DFT results

Q: What does PET-OMAD-S (machine-learned potential) give for Nb$_{2}$CN (space group #123) (under biaxial strain of -0.5% in the (001) plane)?
A: The energy relative to the unstrained cell is 1.240 meV/atom and the mean in-plane stress, positive in tension is -3.754 GPa.

Q: What does r²SCAN give for BaSrHfTiO$_{6}$ (space group #216)?
A: The volume is 13.3 Å³/atom.